r2SCAN+rVV10 predicts that PCl4 (space group P2_1) has a total magnetic moment per atom of 0.0 μ_B/atom.
r2SCAN+rVV10 predicts that Eu2SiSe4 (space group P2_1/m) has a ΔE_f of -1.6 eV/atom.
r²SCAN predicts that Mo3ReSi8 (space group P4/mmm) has a total magnetic moment per atom of 0.0 μ_B/atom.
r²SCAN predicts that GdIrB2 (space group Pnma) has a ΔE_f of -0.7 eV/atom.